When a nitrogen–silicon divacancy in β-silicon nitride (3-coordinate N site, mean N–Si bond length 1.73 Å, spin-only moments 3 μB (charge +2) and 2 μB (charge +1)) is calculated with r2SCAN meta-GGA (remark: the same atoms are lower as another defect; the spin is unsure; one charge would lose its carrier to a band), the generalized coordinate change ΔQ, charge states +2/+1 is 1.14 amu^½ Å and the maximum atomic displacement between charge states +2 and +1 is 0.16 Å.
When a defect pair of a F-on-O substitution and a vacancy on the O sublattice in monoclinic hafnia (at O sites with 4 Hf neighbors (average 2.20 Å) and 3 Hf neighbors (average 2.08 Å), spin moment 1 μB in the 0 charge state and 0 μB in the -1 charge state) is calculated with r2SCAN meta-GGA, the generalized coordinate change ΔQ, charge states 0/-1 is 1.87 amu^½ Å and the maximum atomic displacement between charge states 0 and -1 is 0.07 Å.
When a defect pair of a B-on-Si substitution and a vacancy on the O sublattice in quartz (silica) (space group P3221, no. 154) (N↑ − N↓ equivalent to 1 μB at q = 0 and 0 μB at q = -1) is calculated with HISS (remark: the pair isn't bound at some charges), the generalized coordinate change ΔQ, charge states 0/-1 is 7.69 amu^½ Å and the maximum atomic displacement between charge states 0 and -1 is 0.95 Å.
When a defect pair of a substitutional As impurity and the C interstitial in c-silicon (N↑ − N↓ equivalent to 1 μB at q = 0 and 0 μB at q = -1) is calculated with HSE06 hybrid DFT (remark: it has rearranged away from the named sites), the generalized coordinate change ΔQ, charge states 0/-1 is 0.89 amu^½ Å and the maximum atomic displacement between charge states 0 and -1 is 0.05 Å.
When a Sb-on-N substitution in wurtzite gallium nitride (space group P63mc, no. 186) (N↑ − N↓ equivalent to 2 μB at q = +2 and 1 μB at q = +1) is calculated with r2SCAN meta-GGA (remark: the spin is unsure), the generalized coordinate change ΔQ, charge states +2/+1 is 1.53 amu^½ Å and the maximum atomic displacement between charge states +2 and +1 is 0.08 Å.
When Os on Si's site in 4H-SiC (space group P63mc) (on the hexagonal site of Si, net spin 0 μB at charge 0 and 1 μB at charge -1) is calculated with HISS, the generalized coordinate change ΔQ, charge states 0/-1 is 0.56 amu^½ Å and the maximum atomic displacement between charge states 0 and -1 is 0.06 Å.